1. beta-silicon nitride, substitutional Zn on the Si site (Zn(Si)), charge -1, spin 1/2, about Cs symmetry, nucleus: N with 2 Si at 1.74 Å and 1 Zn at 1.99 Å, with the most spin: HSE ¹⁴N Fermi contact hyperfine constant 26.5 MHz, ¹⁴N anisotropic hyperfine constant b (A∥ = a + 2b) 36.2 MHz, quadrupolar coupling constant CQ for nitrogen-14 4.54 MHz, η 0.56, integrated spin magnetization in the atom's Voronoi volume 0.742 electrons, Ns↑ − Ns↓ in the atom's PAW sphere 0.019 electrons
2. wurtzite AlN (P63mc), Al on N's site, charge +3, spin 1/2, about C1 symmetry, nucleus: N with 4 Al at 1.87 to 1.92 Å, 2.8 Å from the atom with the most spin: r²SCAN on HSE06 geometries (remark: this charge is never the stable one; in a test radical the isotropic part was over 25% off the all-electron value) ¹⁴N Fermi contact hyperfine constant 22.9 MHz, ¹⁴N anisotropic hyperfine constant b (A∥ = a + 2b) 2.91 MHz
3. wurtzite GaN (P63mc), Fe on Ga's site next to a vacancy of N, charge +3, spin 5/2, about C3v symmetry, nucleus: N with 4 Ga at 1.99 to 2.08 Å and 1 Fe at 2.33 Å, 2.33 Å from the atom with the most spin: r²SCAN on HSE06 geometries (remark: in a test radical the isotropic part was over 25% off the all-electron value) ¹⁴N Fermi contact hyperfine constant 6.61 MHz, ¹⁴N anisotropic hyperfine constant b (A∥ = a + 2b) 1.21 MHz
4. Si2N2O (Cmc21), vacancy of O next to a vacancy of O, charge -1, spin 1/2, about Cs symmetry, nucleus: N with 3 Si at 1.72 to 1.80 Å, 4.36 Å from the atom with the most spin, mean of 2 alike: PBEsol on HSE06 geometries ¹⁴N Fermi contact hyperfine constant 18.1 MHz, ¹⁴N anisotropic hyperfine constant b (A∥ = a + 2b) 0.85 MHz, quadrupolar coupling constant CQ for nitrogen-14 -2.10 MHz, integrated spin magnetization in the atom's Voronoi volume 0.025 electrons